DFT results

Within WC, Cs [Im-3m] (-2.4% uniaxial strain along [001]) is found to have a density of states within about 0.2 eV of the Fermi level of 1.284 states/eV per atom and a mean Fermi velocity of 5.576 10⁵ m/s.